First-principles data

aqueous cleavage of the Ge-S bond of Ge(OH)3-SGeH3 (a cluster model of sulfur-passivated germanium) by HF2⁻, associative attack at 1 molar etchant, with 3 more water molecules included explicitly by ωB97M-V/SMD//B3LYP-D4 (remark: this method missed its lab check; the change with temperature is unreliable) -> Gibbs energy barrier at 80 °C (largest rise from the reactants or any minimum reached first) 73.9 kJ/mol, log10 of the Eyring rate per bond in s⁻¹ (80 °C, 1 mol/L of etchant) 1.9
breaking of the Ge-Si bond in a cluster model of SiGe, GeH(SiH3)2-SiH3, on reaction with F⁻ in the aqueous phase, 1 M etchant, +3 explicit H2O, direct reaction, no adduct formed by ωB97M-V/SMD//B3LYP-D4 (remark: this method missed its lab check; the change with temperature is unreliable; ωB97M-V's barriers for Ge and SiGe are far above those from measured etch rates) -> Gibbs energy barrier at 80 °C (largest rise from the reactants or any minimum reached first) 183.2 kJ/mol, log10 of the Eyring rate per bond in s⁻¹ (80 °C, 1 mol/L of etchant) -14.2
the aqueous cleavage of the Si-Si bond of SiH(SiH3)2-SiH3 (a cluster model of silicon) by H3PO4, 3 further explicit waters, etchant at 1 mol/L, direct path with no adduct by ωB97M-V/SMD//B3LYP-D4 (remark: this method missed its lab check; the change with temperature is unreliable) -> Gibbs energy barrier at 80 °C (largest rise from the reactants or any minimum reached first) 157.7 kJ/mol, log10 of the Eyring rate per bond in s⁻¹ (80 °C, 1 mol/L of etchant) -10.5, Gibbs energy barrier at 160 °C (largest rise from the reactants or any minimum reached first) 174.1 kJ/mol, log10 of the Eyring rate per bond in s⁻¹ (160 °C, 1 mol/L of etchant) -8.0
Si–C bond cleavage in the SiC or SiCO cluster model Si(OH)3-CH2SiH3 by HF in aqueous solution, explicit solvation by 3 extra waters, 1 molar etchant, dissociative channel by ωB97M-V/SMD//B3LYP-D4 (remark: this method missed its lab check; the change with temperature is unreliable) -> Gibbs energy barrier at 80 °C (largest rise from the reactants or any minimum reached first) 166.7 kJ/mol, log10 of the Eyring rate per bond in s⁻¹ (80 °C, 1 mol/L of etchant) -11.8
the aqueous cleavage of the Sb-O bond of Sb(OH)2-OSb(OH)2 (a cluster model of the native oxide of a III-V compound of Sb) by H3PO4, 3 further explicit waters, etchant at 1 mol/L, associative path by ωB97M-V/SMD//B3LYP-D4 (remark: this method missed its lab check; the change with temperature is unreliable) -> Gibbs energy barrier at 80 °C (largest rise from the reactants or any minimum reached first) 37.7 kJ/mol, log10 of the Eyring rate per bond in s⁻¹ (80 °C, 1 mol/L of etchant) 7.3, Gibbs energy barrier at 160 °C (largest rise from the reactants or any minimum reached first) 56.7 kJ/mol, log10 of the Eyring rate per bond in s⁻¹ (160 °C, 1 mol/L of etchant) 6.1
aqueous cleavage of the B-N bond of B(OH)2-NHBH2 (a cluster model of boron nitride) by water, pure water, 3 explicit water molecules added, via the associative pathway by ωB97M-V/SMD//B3LYP-D4 (remark: this method missed its lab check; the change with temperature is unreliable; a lower path may exist) -> Gibbs energy barrier at 80 °C (largest rise from the reactants or any minimum reached first) 115.4 kJ/mol, log10 of the Eyring rate per bond in s⁻¹ (80 °C, in pure water) -4.2, Gibbs energy barrier at 160 °C (largest rise from the reactants or any minimum reached first) 128.7 kJ/mol, log10 of the Eyring rate per bond in s⁻¹ (160 °C, in pure water) -2.6
cleavage of the Si–O bond by aqueous HF2⁻ in the Si(OH)F2-OSiH3 cluster model of SiO2, associative attack at 1 molar etchant, with 3 more water molecules included explicitly by ωB97M-V/SMD//B3LYP-D4 (remark: this method missed its lab check; the change with temperature is unreliable) -> Gibbs energy barrier at 80 °C (largest rise from the reactants or any minimum reached first) 37.0 kJ/mol, log10 of the Eyring rate per bond in s⁻¹ (80 °C, 1 mol/L of etchant) 7.4
Si–H bond-breaking reaction of Si(OH)3-H with HF in water, associative attack at 1 molar etchant, with 3 more water molecules included explicitly by ωB97M-V/SMD//B3LYP-D4 (remark: this method missed its lab check; the change with temperature is unreliable) -> Gibbs energy barrier at 80 °C (largest rise from the reactants or any minimum reached first) 81.9 kJ/mol, log10 of the Eyring rate per bond in s⁻¹ (80 °C, 1 mol/L of etchant) 0.8
aqueous cleavage of the Si-H bond of Si-H at a corner of a ten-atom cage cut from silicon and capped with H, as on a (111) face (a cluster model of silicon) by OH⁻, associative attack at 1 molar etchant, with 3 more water molecules included explicitly by ωB97M-V/SMD//B3LYP-D4 (remark: this method missed its lab check; the change with temperature is unreliable) -> Gibbs energy barrier at 80 °C (largest rise from the reactants or any minimum reached first) 109.4 kJ/mol, log10 of the Eyring rate per bond in s⁻¹ (80 °C, 1 mol/L of etchant) -3.3
solution-phase Si-Si bond oxidation of Si(SiH3)2(OH)-SiH3 (Si cluster model, oxidizer: H2O2, solvent: water), 1 further explicit water, etchant at 1 mol/L, multistep oxidation by ωB97M-V/SMD//B3LYP-D4 (remark: this method missed its lab check; the change with temperature is unreliable) -> Gibbs energy barrier at 80 °C (largest rise from the reactants or any minimum reached first) 133.8 kJ/mol, log10 of the Eyring rate per bond in s⁻¹ (80 °C, 1 mol/L of etchant) -6.9
aqueous cleavage of the Ti-N bond of Ti(NH2)3-NHTi(NH2)3 (a cluster model of a nitrogen-rich nitride of Ti) by H2O2 (keeping its O-O bond), 3 additional explicit waters, etchant concentration 1 mol/L, via initial coordination of the entering group to the metal by ωB97M-V/SMD//B3LYP-D4 (remark: this method missed its lab check; the change with temperature is unreliable; another path, with a much lower barrier, may be taken instead; the metal has fewer neighbors than in many solids, so may react far more easily than its film; the metal may hold too few waters; ωB97M-V's barriers on metals are below measured ones; forms with a further bridge, which can be much lower, were left out) -> Gibbs energy barrier at 80 °C (largest rise from the reactants or any minimum reached first) 36.9 kJ/mol, log10 of the Eyring rate per bond in s⁻¹ (80 °C, 1 mol/L of etchant) 7.4
acid attack by aqueous H3O⁺ on the silicon nitride model cluster SiF3-NH2 with hydrolysis of its Si–N bond, associative attack at 1 molar etchant, with 3 more water molecules included explicitly by ωB97M-V/SMD//B3LYP-D4 (remark: this method missed its lab check; the change with temperature is unreliable; probably too high, as the hydronium must stay beside the bond; ωB97M-V's Si-N barriers are far below those from measured etch rates) -> Gibbs energy barrier at 80 °C (largest rise from the reactants or any minimum reached first, even off the path) 65.7 kJ/mol, log10 of the Eyring rate per bond in s⁻¹ (80 °C, 1 mol/L of etchant) 3.1, Gibbs energy barrier at 160 °C (largest rise from the reactants or any minimum reached first, even off the path) 82.2 kJ/mol, log10 of the Eyring rate per bond in s⁻¹ (160 °C, 1 mol/L of etchant) 3.0
cleavage of the Ge–O bond by HBr in water for the Ge(OH)3-OSiH3 cluster model of oxidized SiGe, 1 M pre-complexed etchant, +3 explicit H2O, associative route by ωB97M-V/SMD//B3LYP-D4 (remark: this method missed its lab check; the change with temperature is unreliable) -> Gibbs energy barrier at 80 °C (largest rise from the reactants or any minimum reached first) 53.6 kJ/mol, log10 of the Eyring rate per bond in s⁻¹ (80 °C, 1 mol/L of preassociated etchant) 4.9
the aqueous cleavage of the Si-N bond of Si(NHSiH3)3-NH2 (a cluster model of silicon nitride) by acid hydrolysis with H3O⁺, 3 further explicit waters, etchant at 1 mol/L, associative path by ωB97M-V/SMD//B3LYP-D4 (remark: this method missed its lab check; the change with temperature is unreliable; ωB97M-V's Si-N barriers are far below those from measured etch rates) -> Gibbs energy barrier at 80 °C (largest rise from the reactants or any minimum reached first) 31.7 kJ/mol, log10 of the Eyring rate per bond in s⁻¹ (80 °C, 1 mol/L of etchant) 8.2, Gibbs energy barrier at 160 °C (largest rise from the reactants or any minimum reached first) 43.8 kJ/mol, log10 of the Eyring rate per bond in s⁻¹ (160 °C, 1 mol/L of etchant) 7.7
aqueous cleavage of the Si-O bond of Si(OSiH3)2F-OSiH3 (a cluster model of SiO2) by water (helped by NH4⁺), associative attack at 1 molar etchant, with 3 more water molecules included explicitly by ωB97M-V/SMD//B3LYP-D4 (remark: this method missed its lab check; the change with temperature is unreliable) -> Gibbs energy barrier at 80 °C (largest rise from the reactants or any minimum reached first) 79.1 kJ/mol, log10 of the Eyring rate per bond in s⁻¹ (80 °C, 1 mol/L of etchant) 1.2
Si–N bond cleavage by aqueous HF2⁻ in the silicon nitride cluster model Si(OH)2F-NHSiH3, associative attack at 1 molar etchant, with 3 more water molecules included explicitly by ωB97M-V/SMD//B3LYP-D4 (remark: this method missed its lab check; the change with temperature is unreliable; ωB97M-V's Si-N barriers are far below those from measured etch rates) -> Gibbs energy barrier at 80 °C (largest rise from the reactants or any minimum reached first) 47.4 kJ/mol, log10 of the Eyring rate per bond in s⁻¹ (80 °C, 1 mol/L of etchant) 5.9
aqueous cleavage of the Si-Si bond of Si(BH3⁻)(SiH3)(OH)-SiH3 (a cluster model of silicon with boron) by water, direct pathway with no adduct intermediate, in pure water, 3 extra water molecules treated explicitly by ωB97M-V/SMD//B3LYP-D4 (remark: this method missed its lab check; the change with temperature is unreliable) -> Gibbs energy barrier at 80 °C (largest rise from the reactants or any minimum reached first) 119.1 kJ/mol, log10 of the Eyring rate per bond in s⁻¹ (80 °C, in pure water) -4.7, Gibbs energy barrier at 160 °C (largest rise from the reactants or any minimum reached first) 132.1 kJ/mol, log10 of the Eyring rate per bond in s⁻¹ (160 °C, in pure water) -3.0
Si–N bond cleavage by H2O, aided by H2PO4⁻(aq), in the Si(NHSiH3)2F-NHSiH3 cluster model of silicon nitride, associative attack at 1 molar etchant, with 3 more water molecules included explicitly by ωB97M-V/SMD//B3LYP-D4 (remark: this method missed its lab check; the change with temperature is unreliable; ωB97M-V's Si-N barriers are far below those from measured etch rates) -> Gibbs energy barrier at 80 °C (largest rise from the reactants or any minimum reached first) 59.6 kJ/mol, log10 of the Eyring rate per bond in s⁻¹ (80 °C, 1 mol/L of etchant) 4.0, Gibbs energy barrier at 160 °C (largest rise from the reactants or any minimum reached first) 77.7 kJ/mol, log10 of the Eyring rate per bond in s⁻¹ (160 °C, 1 mol/L of etchant) 3.6
hydrolytic cleavage of the silicon–oxygen bond of the SiO2 model compound Si(OH)3-OSi(OH)3 by H2O in an aqueous medium, 1 further explicit water, in pure water, associative path by ωB97M-V/SMD//B3LYP-D4 (remark: this method missed its lab check; the change with temperature is unreliable) -> Gibbs energy barrier at 80 °C (largest rise from the reactants or any minimum reached first) 118.5 kJ/mol, log10 of the Eyring rate per bond in s⁻¹ (80 °C, in pure water) -4.7, Gibbs energy barrier at 160 °C (largest rise from the reactants or any minimum reached first) 133.9 kJ/mol, log10 of the Eyring rate per bond in s⁻¹ (160 °C, in pure water) -3.2
cleavage of the Si–O bond by aqueous HF2⁻ in the Si(OSiH3)2(OH)-OSiH3 cluster model of SiO2, associative attack at 1 molar etchant, with 3 more water molecules included explicitly by ωB97M-V/SMD//B3LYP-D4 (remark: this method missed its lab check; the change with temperature is unreliable) -> Gibbs energy barrier at 80 °C (largest rise from the reactants or any minimum reached first) 56.3 kJ/mol, log10 of the Eyring rate per bond in s⁻¹ (80 °C, 1 mol/L of etchant) 4.5
aqueous cleavage of the Ge-S bond of Ge(OH)3-SGeH3 (a cluster model of sulfur-passivated germanium) by HCl, 1 M pre-complexed etchant, +3 explicit H2O, associative route by ωB97M-V/SMD//B3LYP-D4 (remark: this method missed its lab check; the change with temperature is unreliable) -> Gibbs energy barrier at 80 °C (largest rise from the reactants or any minimum reached first) 84.4 kJ/mol, log10 of the Eyring rate per bond in s⁻¹ (80 °C, 1 mol/L of preassociated etchant) 0.4
aqueous cleavage of the Al-O bond of Al(OH)2(H2O)-OSi(OH)3 (a cluster model of a silicate of Al) by HF2⁻ with NH4⁺, reactants plus 3 explicit H2O, preformed etchant complex conc. 1 M, incoming group attaches to the metal first by ωB97M-V/SMD//B3LYP-D4 (remark: this method missed its lab check; the change with temperature is unreliable; the metal has fewer neighbors than in many solids, so may react far more easily than its film; the metal may hold too few waters; ωB97M-V's barriers on metals are below measured ones; forms with a further bridge, which can be much lower, were left out) -> Gibbs energy barrier at 80 °C (largest rise from the reactants or any minimum reached first) 59.5 kJ/mol, log10 of the Eyring rate per bond in s⁻¹ (80 °C, 1 mol/L of preassociated etchant) 4.1
the aqueous oxidation of the Si-Si bond of Si(OH)3-SiH3 (a cluster model of silicon) by H2O2, 6 further explicit waters, etchant at 1 mol/L, multistep oxidation by ωB97M-V/SMD//B3LYP-D4 (remark: this method missed its lab check; the change with temperature is unreliable) -> Gibbs energy barrier at 80 °C (largest rise from the reactants or any minimum reached first) 106.3 kJ/mol, log10 of the Eyring rate per bond in s⁻¹ (80 °C, 1 mol/L of etchant) -2.9
GeH(GeH3)(OH)-H + H2O2 reaction (Ge–H oxidation, aqueous, Ge cluster model), oxidation by a one-step mechanism, 1 mol dm⁻³ etchant, 3 explicit water molecules added by ωB97M-V/SMD//B3LYP-D4 (remark: this method missed its lab check; the change with temperature is unreliable; B3LYP-D4 and ωB97M-V disagree, so the saddle may be misplaced; probably too high, as this functional overestimates saddles with a long O-O bond; ωB97M-V's barriers for Ge and SiGe are far above those from measured etch rates) -> Gibbs energy barrier at 80 °C (largest rise from the reactants or any minimum reached first) 169.6 kJ/mol, log10 of the Eyring rate per bond in s⁻¹ (80 °C, 1 mol/L of etchant) -12.2
aqueous reaction of OH⁻ with [Ga(OH)3-OSi(OH)3]⁻ (a cluster representing a silicate of Ga) that breaks the Ga–O bond, 3 additional explicit water molecules, 1 M etchant, hydrolysis by ωB97M-V/SMD//B3LYP-D4 (remark: this method missed its lab check; the change with temperature is unreliable; continuum solvation is poor at so high a charge; the metal has fewer neighbors than in many solids, so may react far more easily than its film; the metal may hold too few waters; ωB97M-V's barriers on metals are below measured ones; forms with a further bridge, which can be much lower, were left out) -> Gibbs energy barrier at 80 °C (largest rise from the reactants or any minimum reached first) 43.3 kJ/mol, log10 of the Eyring rate per bond in s⁻¹ (80 °C, 1 mol/L of etchant) 6.5
oxidative attack of HO2⁻ on the Si–Si bond of the Si(OH)3–SiH3 cluster model of Si in water, 1 M etchant, +3 explicit H2O, multi-step oxidation by ωB97M-V/SMD//B3LYP-D4 (remark: this method missed its lab check; the change with temperature is unreliable) -> Gibbs energy barrier at 80 °C (largest rise from the reactants or any minimum reached first) 32.0 kJ/mol, log10 of the Eyring rate per bond in s⁻¹ (80 °C, 1 mol/L of etchant) 8.1
the aqueous cleavage of the Ge-Ge bond of GeH3-GeH3 (a cluster model of germanium) by HF2⁻, 3 further explicit waters, etchant at 1 mol/L, direct path with no adduct by ωB97M-V/SMD//B3LYP-D4 (remark: this method missed its lab check; the change with temperature is unreliable; rough, as its top isn't a saddle; ωB97M-V's barriers for Ge and SiGe are far above those from measured etch rates) -> Gibbs energy barrier at 80 °C (largest rise from the reactants or any minimum reached first) 153.5 kJ/mol, log10 of the Eyring rate per bond in s⁻¹ (80 °C, 1 mol/L of etchant) -9.8
Si-O bond-breaking step in PSG wet etching by aqueous HF2⁻ (cluster model SiF3-OPO(OH)2), associative attack at 1 molar etchant, with 3 more water molecules included explicitly by ωB97M-V/SMD//B3LYP-D4 (remark: this method missed its lab check; the change with temperature is unreliable) -> Gibbs energy barrier at 80 °C (largest rise from the reactants or any minimum reached first) 30.3 kJ/mol, log10 of the Eyring rate per bond in s⁻¹ (80 °C, 1 mol/L of etchant) 8.4
HF-induced splitting of the Si–N bond in a water-solvated silicon nitride cluster (Si(NH2)(OH)2-NH2), associative attack at 1 molar etchant, with 3 more water molecules included explicitly by ωB97M-V/SMD//B3LYP-D4 (remark: this method missed its lab check; the change with temperature is unreliable; ωB97M-V's Si-N barriers are far below those from measured etch rates) -> Gibbs energy barrier at 80 °C (largest rise from the reactants or any minimum reached first) 24.2 kJ/mol, log10 of the Eyring rate per bond in s⁻¹ (80 °C, 1 mol/L of etchant) 9.3
aqueous Si-N bond scission in SiF3-NHSiH3 (a cluster representing silicon nitride) by H3PO4 in the presence of H3O⁺, 1 M pre-complexed etchant, +3 explicit H2O, associative route by ωB97M-V/SMD//B3LYP-D4 (remark: this method missed its lab check; the change with temperature is unreliable; ωB97M-V's Si-N barriers are far below those from measured etch rates) -> Gibbs energy barrier at 80 °C (largest rise from the reactants or any minimum reached first) 52.9 kJ/mol, log10 of the Eyring rate per bond in s⁻¹ (80 °C, 1 mol/L of preassociated etchant) 5.0, Gibbs energy barrier at 160 °C (largest rise from the reactants or any minimum reached first) 60.6 kJ/mol, log10 of the Eyring rate per bond in s⁻¹ (160 °C, 1 mol/L of preassociated etchant) 5.6
oxidative attack of peracetic acid on the Si–Ge bond of SiH2(GeH3)–GeH3 (a cluster mimicking SiGe) in aqueous medium, oxidation by a one-step mechanism, 1 mol dm⁻³ etchant, 3 explicit water molecules added by ωB97M-V/SMD//B3LYP-D4 (remark: this method missed its lab check; the change with temperature is unreliable; ωB97M-V's barriers for Ge and SiGe are far above those from measured etch rates) -> Gibbs energy barrier at 80 °C (largest rise from the reactants or any minimum reached first) 128.6 kJ/mol, log10 of the Eyring rate per bond in s⁻¹ (80 °C, 1 mol/L of etchant) -6.1
the aqueous cleavage of the Ta-O bond of TaO(OH)2-OTaO(OH)2 (a cluster model of Ta2O5) by H2O2 (keeping its O-O bond), 3 further explicit waters, etchant at 1 mol/L, a path on which the metal first binds the new group by ωB97M-V/SMD//B3LYP-D4 (remark: this method missed its lab check; the change with temperature is unreliable; the metal has fewer neighbors than in many solids, so may react far more easily than its film; the metal may hold too few waters; ωB97M-V's barriers on metals are below measured ones; forms with a further bridge, which can be much lower, were left out) -> Gibbs energy barrier at 80 °C (largest rise from the reactants or any minimum reached first) 62.1 kJ/mol, log10 of the Eyring rate per bond in s⁻¹ (80 °C, 1 mol/L of etchant) 3.7